* potassium difluorodioxoiodate [Pca21]: r2SCAN meta-GGA mean K Bader volume 19.9 Å3, mean I Bader volume 15.7 Å3, mean O Bader volume 18.0 Å3, mean F Bader volume 16.6 Å3
* Rb2KMn3Br9 [R-3m]: r2SCAN+U+rVV10 mean Rb Bader volume 29.8 Å3, mean K Bader volume 24.8 Å3, mean Mn Bader volume 11.7 Å3, mean Br Bader volume 37.3 Å3